According to rev-vdW-DF2, cyclo[CCHCHCHCHCH] adsorbed on Si-terminated C49-TiSi2(021) (axes a < c < b) (remark: this method missed its lab check) has a ΔEf [CH4(g)/H2(g) reference] of 5.92 eV.
According to DD-PBE0, Cl on O's site in amorphous In-Zn oxide (In:Zn = 1:2) (at an O site originally bonded to Zn at 2.02 Å, In at 2.09 Å, In at 2.13 Å, Zn at 2.22 Å, Fermi level at the conduction band minimum, against ½Cl2 and ½O2) (remark: a learned potential made the glass; not checked against measurements; one site in one model; may include the glass's own relaxation) has a formation energy in charge state +1 of 1.89 eV.
According to r2SCAN meta-GGA, O-vacancy defect near the interface of an amorphous Al2O3 film on amorphous InGa3Zn2O8 (a-InGa3Zn2O8 side, 2.6 Å from interface 1, local coordination 1 Ga + 2 Zn, Fermi level at the valence band maximum of a-InGa3Zn2O8, O2 molecule reference) (remark: one site in one model; includes a wider rearrangement of the stack; not converged with the cell's size; a lower structure may be missing; not checked against measurements) has a defect formation energy in charge state +2 of -0.02 eV.
According to RPBE//rev-vdW-DF2, phosphorus adatom on the aluminum-terminated Al3Ti(110) surface (remark: the same calculation in rev-vdW-DF2 missed its lab check) has a ΔEf [PH3(g)/H2(g) reference] of -0.62 eV.
According to r2SCAN meta-GGA, an O vacancy close to the interface between Al2O3 and 4H-SiC(0001) (1.8 Å into the amorphous Al2O3 from interface 2, the C face, (000-1), of 4H-SiC against Al2O3, at a site bonded to 3 Al, Fermi level at the VBM of 4H-SiC, against O2 molecules) (remark: one site in one model; includes a wider rearrangement of the stack; not converged with the cell's size; a lower structure may be missing; not checked against measurements) has a defect formation energy in charge state +2 of 5.27 eV.
According to rev-vdW-DF2, AlH* on Pt(111) (remark: this method missed its lab check) has a formation energy with respect to solid Al and gas-phase H2 of -2.06 eV.
According to HISS, a substitutional nitrogen impurity (N_O) in an amorphous oxide of In and Ga in the atomic ratio 1:2 (EF at CBM, vs. ½N2 and ½O2, original O-site coordination: 1 Ga (1.82 Å) + 2 In (2.10, 2.21 Å)) (remark: a learned potential made the glass; not checked against measurements, and a related check on crystals missed; a single hole may be bound too weakly; one site in one model) has a formation energy in charge state 0 of 4.61 eV.
According to r2SCAN meta-GGA, a neutral Vac_Mo center in MoP (molybdenum phosphide) (P-6m2, #187) (remark: not checked against measurements) has a formation energy relative to bulk Mo of 2.31 eV.
At the HISS level, a single water molecule introduced into a-Ga2O3 (remaining whole or reacting to form two -OH groups) (at a site beside a void where it rests at charge 0 as two hydroxyls, with O bonded to Ga at 1.90 Å, Ga at 1.97 Å, and O bonded to Ga at 1.91 Å, Ga at 2.02 Å, Fermi level at the conduction band minimum, against water vapour) (remark: a learned potential made the glass; not checked against measurements, and a related check on crystals missed; without dispersion; one site in one model) shows a formation energy in charge state 0 of -0.71 eV.
At the r2SCAN meta-GGA level, interstitial O in amorphous Ga-Zn oxide (Ga:Zn = 1:2) (at a site where it rests at charge 0 as a peroxide ion, with O bonded to Zn at 1.92 Å, Zn at 2.08 Å, and O bonded to Ga at 1.88 Å, Zn at 2.03 Å, Fermi level at the conduction band minimum, against ½O2) (remark: a learned potential made the glass; not checked against measurements, and a related check on crystals missed; one site in one model; includes a lasting rearrangement of the glass) shows a formation energy in charge state -2 of -1.50 eV.
At the RPBE//rev-vdW-DF2 level, CH-precovered Ir(111) (7.8 CH per nm²) with adsorbed CHOH (1.03 nm² surface supercell) (remark: the same calculation in rev-vdW-DF2 missed its lab check on clean surfaces) shows an E_f [CH4(g)/H2O(g)/H2(g) reference] of 2.08 eV and a coverage-induced change in adsorption energy from the clean surface (positive if weaker) of 0.52 eV.
At the optB88-vdW//rev-vdW-DF2 level, the Al/Ni-terminated NiAl(110) surface with adsorbed Ni(CH3CH(CH2)NC(CH3)NCH(CH3)CH3) (remark: the same calculation in rev-vdW-DF2 missed its lab check) shows a formation energy taking Ni(s), CH4(g), NH3(g) and H2(g) as the reference states of 6.65 eV.